Calculated properties

AlH2(dmap) adsorbed on Al/Cu-terminated θ-CuAl2(101) (dmap: 1-dimethylamino-2-propoxide) was studied in optB88-vdW//rev-vdW-DF2 (remark: the same calculation in rev-vdW-DF2 missed its lab check on binding energies; a bond is so stretched that an adsorbate may be little more than its pieces), where its harmonic-oscillator adsorption free energy at 10 Pa, 200 °C equals -0.34 eV, its harmonic-oscillator adsorption free energy at 10 Pa, 300 °C equals -0.06 eV and its harmonic-oscillator adsorption free energy at 10 Pa, 400 °C equals 0.22 eV. A Ga atom (bonded to 4 O; 3.36 Å from the defect) at interstitial H (charge -1; as a hydroxyl; nearest metals Ga at 2.5 Å, Ga at 2.5 Å, Ga at 2.7 Å, Ga at 2.9 Å and Ga at 3.1 Å) in amorphous form of Ga2O3 was studied in r²SCAN (remark: such values missed their lab check; a learned potential made the glass; metals trap two of the electrons), where its ⁷¹Ga C_Q equals 18.5 MHz and its electric field gradient asymmetry parameter equals 0.38.